DFT results

crystal & space group & theory & formation energy [eV/atom] \\
\hline
niobium vanadium tin hydride Nb$_{2}$VSnH & Ama2 & r2SCAN & -0.24 \\
SbSnTe & P3m1 & r2SCAN & 0.01 \\
N$_{3}$PTi & Amm2 & r2SCAN & -0.97 \\
copper arsenide CuAs$_{2}$ & Pa-3 & r2SCAN & 0.09 \\
lithium magnesium palladium germanide Li$_{3}$Mg$_{2}$Pd$_{3}$Ge$_{3}$ & P3m1 & r2SCAN & -0.53 \\
Cs2NaVCl6 & Fm-3m & r2SCAN+rVV10 & -2.13 \\
C$_{4}$O$_{11}$Ta$_{2}$ & C2/m & r2SCAN+rVV10 & -1.89 \\
radium gold silicide RaAu$_{2}$Si$_{2}$ & I4/mmm & r2SCAN & -0.34 \\
potassium aluminum tungsten oxide KAlWO$_{5}$ & P2$_{1}$/m & r2SCAN & -2.61 \\
niobium arsenide NbAs$_{2}$ & C2/m & r2SCAN+rVV10 & -0.64 \\
nickel beryllium hydride Ni$_{5}$Be$_{2}$H$_{2}$ & I4/mmm & r2SCAN & -0.20 \\
CaF$_{2}$H$_{2}$K$_{2}$ & I4/mmm & r2SCAN+rVV10 & -1.99 \\
BrLuO$_{3}$Th & P4/nmm & optB86b-vdW & -3.50 \\
intermetallic TiRe$_{2}$ & P-3m1 & r2SCAN & -0.33 \\
intermetallic Li$_{2}$BaAu & P-3m1 & r2SCAN & -0.39 \\
thallium lanthanum tin chloride TlLaSnCl$_{6}$ & P3 & r2SCAN+rVV10 & -1.96 \\